First-principles data

## sublimation 1/2 Ag2(C10H19N2)2(s) → AgC10H19N2(g) (C10H19N2 has SMILES CC(C)(C)N=C1CCC(C)(C)[N-]1), molecular crystal, space group P21/c, 2 formula units per primitive cell
rev-vdW-DF2 results
remark: this method missed its lab check on differences between like compounds; this functional's sublimation energies depend on the pseudopotentials
enthalpy change on sublimation at 298 K: 250.0 kJ mol⁻¹